crystal  system  theory  remark  surface stress fxx (x along the 2.88 Å cell edge, tensile > 0) [N/m]  τ⊥ (surface stress normal to the 2.88 Å cell edge, tension positive) [N/m]  magnitude of the surface stress fxy (x along the 2.88 Å cell edge) [N/m]
substrate-free GeO₂ film (tetragonal rutile, P42/mnm) with (110) orientation and 8 layers of cations  bare  r2SCAN+rVV10  not checked against measurements  4.38  -1.73  0.00